{"compound": "Fe6In2SnPb3", "space_group": "Imm2", "system": "at 9 GPa", "method": "HSE06 hybrid DFT", "remark": "not the ground state", "magnetic moment [μB/atom]": 1.30}
{"compound": "V4WC4N", "space_group": "R-3m", "method": "DFT (PBEsol)", "formation energy from the elements [eV/atom]": -0.53}